- B₄GdZr (space group P6/mmm, No. 191): r²SCAN shear modulus G 193 GPa, modulus of elasticity in tension 437 GPa
- MgCdSe2 (space group Pna21), temperature: 300, bands: hse06, carriers: holes, doping: 19: AMSET without the carriers' screening of phonons (r2SCAN's bands fitted to HSE06's, with spin-orbit coupling) AMSET-predicted Seebeck coefficient α at nh = 10¹⁹ cm⁻³ and T = 300 K 348 uV/K, (S²σ)_max for hole doping (AMSET, T = 300 K) 3.7 μW/(cm K²), (S²σ)_max for hole doping along the highest-PF axis (AMSET, T = 300 K) 3.8 μW/(cm K²), AMSET peak σS² along the most favorable axis divided by σS² along the least favorable axis at equal p-type doping and 300 K 1.1, ZT_max (p-type, T = 300 K, κph assumed) 0.10
- LiTiO(PO4) (space group Pnma): r2SCAN+U density ρ 3.22 g/cm³, energy relative to competing phases -9 meV atom⁻¹
- Zn(IO₃)₂ (zinc iodate) (space group P2₁, No. 4): r2SCAN+U density ρ 5.15 g/cm³, energy relative to competing phases -88 meV atom⁻¹; vs measured: Zn(IO3)2 (phase not stated): density 5.063 g/cm³ (278 K)
- F₆FeTl (space group R3̄, No. 148): HSE06 calculated direct band gap 4.41 eV, bandgap calculated with spin–orbit coupling (SOC) 4.39 eV
- Cd₂MgSSe₂ (space group Cmc2₁, No. 36): AMSET without the carriers' screening of phonons (r2SCAN's bands fitted to HSE06's, with spin-orbit coupling) relative contribution of polar optical phonons to hole scattering in the pure crystal at 900 K 95 %, AMSET peak σS² along the most favorable axis divided by σS² along the least favorable axis at equal p-type doping and 900 K 3.1, (S²σ)_max for hole doping along the highest-PF axis (AMSET, T = 900 K) 9.7 μW/(cm K²), σ (p = 10¹⁹ cm⁻³, 900 K, AMSET) 4 S/cm, hole mobility at p = 10¹⁹ cm⁻³ and 900 K (AMSET) 2 cm²/Vs
- AlFeKMg₂O₁₂Si₃ (space group P1, No. 1): HSE06 calculated band gap 2.99 eV
- AcOF (actinium oxyfluoride) (space group F4̄3m, No. 216): r²SCAN calculated direct band gap 5.42 eV
- AgLi₈ (space group I4/mmm, No. 139): r²SCAN shear modulus G 7 GPa, modulus of elasticity in tension 19 GPa
- BaCr₂O₈Rb₂ (space group R3̄m, No. 166): r2SCAN+U with independent particles and r2SCAN+U's gap constringence 10.5, spread in the absorption edge across light polarizations 0.00 eV, ε∞ (IPA) 4.12, absorption coefficient at 589 nm 0.00 per μm, photovoltaic efficiency limit for an absorber thickness of 50 nm 1.1 %
- K3SiF7 (space group P4/mbm): BSE on r2SCAN F K-edge XLD 0.76 Mb, BSE core-exciton binding energy of the first F K-edge peak 0.8 eV
- Mg3WN4 (space group Pmn21): an optimally tuned hybrid with spin-orbit coupling calculated band gap 5.25 eV